DFT results

* HexSH adsorbed on hydroxylated monoclinic ZrO2(-111), with 4.5 bridging OH per nm², intact molecule, surface coverage 0.75 nm^-2: r2SCAN+rVV10 (remark: at best metastable, as a reacted form is lower in r2SCAN+rVV10) min. d(S–Zr), adsorbate S to surface Zr 2.91 angstrom, S-H(ads)···O hydrogen bond length (shortest, H···O) 2.26 angstrom